Computed values

Calculations on CrFeMgO<sub>4</sub> in Imma (start: r²SCAN) with spin-polarised G0W0@r2SCAN (with r2SCAN+U's spin-orbit coupling added) yield a fundamental gap from one-shot GW on top of r2SCAN with SOC included of 2.21 eV, a conduction band edge spin splitting (r2SCAN+G0W0 with SOC) of 1.78 eV and a position of the lowest empty d state relative to the CBM from r²SCAN-based G₀W₀ with spin-orbit coupling of 0.00 eV.
Calculations on pyrophanite (manganese titanate) (start: r²SCAN) with spin-polarised G0W0@r2SCAN (with r2SCAN+U's spin-orbit coupling added) yield a fundamental gap from one-shot GW on top of r2SCAN with SOC included of 3.33 eV, a conduction band edge spin splitting (r2SCAN+G0W0 with SOC) of 0.00 eV and a position of the lowest empty d state relative to the CBM from r²SCAN-based G₀W₀ with spin-orbit coupling of 0.00 eV.